PBEsol on r2SCAN geometries gives yttrium in place of an titanium atom in amorphous Ti42Si8N50 (mean over sites) (remark: not checked against measurements; a learned potential made the glass; some hops don't start from their lowest state; sites were chosen for an easy hop of the host's atom) a migration barrier into a neighboring Ti vacancy of 0.42 eV.
r²SCAN predicts that gold in place of an titanium atom in amorphous Ti38B25N37 (mean over sites) (remark: not checked against measurements; a learned potential made the glass; only 2 sites gave a value; sites were chosen for an easy hop of the host's atom) has a migration barrier into a neighboring Ti vacancy of 0.62 eV.
PBEsol on r2SCAN geometries predicts that phosphorus in place of an titanium atom in amorphous TiB2 (mean over sites) (remark: not checked against measurements; a learned potential made the glass; some hops end in hardly any well; sites were chosen for an easy hop of the host's atom) has a migration barrier into a neighboring Ti vacancy of 0.48 eV.
r²SCAN predicts that palladium in place of an titanium atom in amorphous TiSi (mean over sites) (remark: not checked against measurements; a learned potential made the glass; other atoms move most in some hops; sites were chosen for an easy hop of the host's atom) has a migration barrier into a neighboring Ti vacancy of 0.33 eV.